the gas-phase dissociative ionization e⁻ + HfEt(NMe2)3 → HfEt(NMe2)2 + NMe2⁺ + 2 e⁻ by r2SCAN-D4//ωB97X-D3(BJ) (remark: not checked against measurements; a ground state's spin is unsure; the ion is taken intact, though it has a lower isomer) -> thermodynamic threshold energy at 0 K 12.56 eV
gas-phase dissociative ionization e⁻ + Ta(NtBu)Br → TaBr + NtBu⁺ (rearranged) + 2 e⁻ by ωB97M-V//ωB97X-D3(BJ) (remark: not checked against measurements; includes a large, rough spin-orbit shift; a ground state's spin is unsure; spin-contaminated) -> thermodynamic threshold energy at 0 K 11.82 eV
reaction ScCl$_{2}$(NCO)(g) + e⁻ → ScCl$_{2}$⁻(g) + NCO(g) by PBE0-D3(BJ)//ωB97X-D3(BJ) (remark: not checked against measurements) -> thermodynamic threshold energy at 0 K 3.76 eV
gas-phase dissociative ionization e⁻ + Ru(cod)(CO)2 → Ru(CO)2⁺ + cod + 2 e⁻, cod: 1,5-cyclooctadiene by ωB97M-V//ωB97X-D3(BJ) (remark: not checked against measurements; far from the other functionals) -> thermodynamic threshold energy at 0 K 9.86 eV
gas-phase DEA reaction RuFCl + e⁻ → RuF⁻ + Cl by B2GP-PLYP-D3(BJ)//ωB97X-D3(BJ) (remark: not checked against measurements) -> thermodynamic threshold energy at 0 K 2.91 eV
the gas-phase ion-pair formation e⁻ + ZnEt2 → ZnEt⁻ + C2H5⁺ + e⁻ by B2GP-PLYP-D3(BJ)//ωB97X-D3(BJ) (remark: not checked against measurements) -> thermodynamic threshold energy at 0 K 10.09 eV
reaction SiH$_{2}$(NCO)(g) + e⁻ → SiH$_{2}$⁻(g) + NCO(g) by B2GP-PLYP-D3(BJ)//ωB97X-D3(BJ) (remark: not checked against measurements) -> thermodynamic threshold energy at 0 K 3.15 eV
the gas-phase dissociative electron attachment e⁻ + Mo(CO)3(CNMe) → Mo(CO)3⁻ + CNMe, CNMe: methyl isocyanide by PBE0-D3(BJ)//ωB97X-D3(BJ) (remark: not checked against measurements) -> thermodynamic threshold energy at 0 K 0.58 eV
gas-phase dissociative electron attachment e⁻ + Hf(iPr)Cl3 → Hf(iPr)Cl2⁻ + Cl by r2SCAN-D4//ωB97X-D3(BJ) (remark: not checked against measurements) -> thermodynamic threshold energy at 0 K 4.66 eV
gas-phase dissociative ionization e⁻ + AlH(OSiMe3) → Al(OSiMe3) + H⁺ + 2 e⁻ by B2GP-PLYP-D3(BJ)//ωB97X-D3(BJ) (remark: not checked against measurements) -> thermodynamic threshold energy at 0 K 14.98 eV
electron-impact ion-pair formation from gas-phase PtCl(CO) giving Pt(CO)⁺ and Cl⁻ by CCSD(T)//ωB97X-D3(BJ) (remark: not checked against measurements) -> thermodynamic threshold energy at 0 K 8.75 eV
the gas-phase dissociative electron attachment e⁻ + HfBr(NMe2)3 → HfBr(NMe2)2⁻ + NMe2 by PBE0-D3(BJ)//ωB97X-D3(BJ) (remark: not checked against measurements) -> thermodynamic threshold energy at 0 K 3.69 eV
reaction FeI(CO)$_{2}$(g) + e⁻ → FeI(CO)⁻(g) + CO(g) by B2GP-PLYP-D3(BJ)//ωB97X-D3(BJ) (remark: not checked against measurements) -> thermodynamic threshold energy at 0 K -0.48 eV
ZrH⁺ formation from gas-phase Zr(O)H (e⁻ + Zr(O)H → ZrH⁺ + O + 2e⁻) by r2SCAN-D4//ωB97X-D3(BJ) (remark: not checked against measurements) -> thermodynamic threshold energy at 0 K 14.68 eV
TiCl$_{3}$(PH$_{3}$)⁺ formation from gas-phase TiCl$_{4}$(PH$_{3}$) (e⁻ + TiCl$_{4}$(PH$_{3}$) → TiCl$_{3}$(PH$_{3}$)⁺ + Cl + 2e⁻) by B2GP-PLYP-D3(BJ)//ωB97X-D3(BJ) (remark: not checked against measurements) -> thermodynamic threshold energy at 0 K 10.70 eV
the gas-phase dissociative electron attachment e⁻ + BH(NMe2)2 → BH(NMe2)⁻ + NMe2 by ωB97M-V//ωB97X-D3(BJ) (remark: not checked against measurements) -> thermodynamic threshold energy at 0 K 4.90 eV
electron-impact ion-pair formation from gas-phase Se(CF$_{3}$)Cl giving Se(CF$_{3}$)⁺ and Cl⁻ by CCSD(T)//ωB97X-D3(BJ) (remark: not checked against measurements) -> thermodynamic threshold energy at 0 K 8.98 eV
e + Ta(SH) → Ta+ + SH- + e (ion-pair production, gas phase) by CCSD(T)//ωB97X-D3(BJ) (remark: not checked against measurements; a ground state's spin is unsure; an atom's spin-orbit lowering may be too small) -> thermodynamic threshold energy at 0 K 8.62 eV
gas-phase dissociative electron attachment e⁻ + W(O)Me2 → WMe2 + O⁻ by CCSD(T)//ωB97X-D3(BJ) (remark: not checked against measurements; a ground state's spin is unsure) -> thermodynamic threshold energy at 0 K 6.32 eV
the gas-phase ion-pair formation e⁻ + ZnMe2 → ZnMe⁺ + CH3⁻ + e⁻ by ωB97M-V//ωB97X-D3(BJ) (remark: not checked against measurements) -> thermodynamic threshold energy at 0 K 10.38 eV
gas-phase dissociative ionization e⁻ + Pt(CO)2(SMe2) → Pt(CO)2 + Me2S⁺ + 2 e⁻ by r2SCAN-D4//ωB97X-D3(BJ) (remark: not checked against measurements) -> thermodynamic threshold energy at 0 K 9.29 eV
the gas-phase dissociative ionization e⁻ + Pd(allyl)F → Pd(allyl) + F⁺ + 2 e⁻ by B2GP-PLYP-D3(BJ)//ωB97X-D3(BJ) (remark: not checked against measurements) -> thermodynamic threshold energy at 0 K 21.88 eV
the gas-phase dissociative ionization e⁻ + In(allyl)Me2 → In(allyl)Me⁺ + CH3 + 2 e⁻ by B2GP-PLYP-D3(BJ)//ωB97X-D3(BJ) (remark: not checked against measurements) -> thermodynamic threshold energy at 0 K 8.43 eV
gas-phase ion-pair formation e⁻ + iPrOH → (CH3)2COH⁺ + H⁻ + e⁻, parent molecule: isopropanol by ωB97M-V//ωB97X-D3(BJ) (remark: not checked against measurements) -> thermodynamic threshold energy at 0 K 9.22 eV
gas-phase ion-pair formation e⁻ + InMe(SH) → In(SH)⁺ + CH3⁻ + e⁻ by CCSD(T)//ωB97X-D3(BJ) (remark: not checked against measurements) -> thermodynamic threshold energy at 0 K 9.28 eV
gas-phase dissociative electron attachment e⁻ + Si(nPr)Cl → SiCl + nPr⁻ by B2GP-PLYP-D3(BJ)//ωB97X-D3(BJ) (remark: not checked against measurements) -> thermodynamic threshold energy at 0 K 3.04 eV
the gas-phase ion-pair formation e⁻ + PO2H → P(O)H⁺ + O⁻ + e⁻ by ωB97M-V//ωB97X-D3(BJ) (remark: not checked against measurements) -> thermodynamic threshold energy at 0 K 14.55 eV
WHCl⁺ formation from gas-phase WHCl$_{2}$ (e⁻ + WHCl$_{2}$ → WHCl⁺ + Cl + 2e⁻) by CCSD(T)//ωB97X-D3(BJ) (remark: not checked against measurements) -> thermodynamic threshold energy at 0 K 12.65 eV
reaction Ir(NH$_{2}$)$_{2}$(g) + e⁻ → Ir(NH$_{2}$)⁺(g) + NH$_{2}$⁻(g) + e⁻ by ωB97M-V//ωB97X-D3(BJ) (remark: not checked against measurements) -> thermodynamic threshold energy at 0 K 10.97 eV
gas-phase DEA reaction GaHFCl + e⁻ → GaHCl⁻ + F by ωB97M-V//ωB97X-D3(BJ) (remark: not checked against measurements) -> thermodynamic threshold energy at 0 K 3.42 eV
gas-phase dissociative ionization e⁻ + SiH2MeCl → SiH2Cl⁺ + CH3 + 2 e⁻ by ωB97M-V//ωB97X-D3(BJ) (remark: not checked against measurements) -> thermodynamic threshold energy at 0 K 11.69 eV
the gas-phase dissociative electron attachment e⁻ + In(OAc) → In⁻ + OAc by PBE0-D3(BJ)//ωB97X-D3(BJ) (remark: not checked against measurements; an atom's spin-orbit lowering may be too small) -> thermodynamic threshold energy at 0 K 3.79 eV